compound; symmetry; theory; real part ε_1 of the complex permittivity for 633 nm light; imaginary relative permittivity (2nk) at 633 nm
ZrOsP; Pnma; r2SCAN; 9.9; 25
strontium rhodium arsenide (SrRh₄As₂); #136; r2SCAN; -8.3; 28
Sc-Zr-Au compound ScZr₂Au; #99; r2SCAN; -9.9; 21
La-Pt compound La₃Pt₂; #148; r2SCAN; -8.6; 13